Computed values

r2SCAN with spin–orbit coupling run on Hg2Cd3SeS4 in I-4m2, holes (remark: The undoped crystal's own electrons and holes change the coefficient by 10 μV/K or more up to 10¹⁸ per cm³ at 600 K and up to 10¹⁹ at 900 K, and the second set's often at heavier doping and lower temperature too. Those values, of which some even have their sign reversed, hang on the gap, and on giving electrons and holes the same relaxation time. r2SCAN usually makes a gap too narrow. HSE06 gives these bands a gap of 0.99 eV) finished: peak thermoelectric power factor per relaxation time at 300 K = 11 ×10¹⁰ W/(m K² s), peak thermoelectric power factor per relaxation time at 600 K = 24 ×10¹⁰ W/(m K² s), peak thermoelectric power factor per relaxation time at 900 K = 37 ×10¹⁰ W/(m K² s)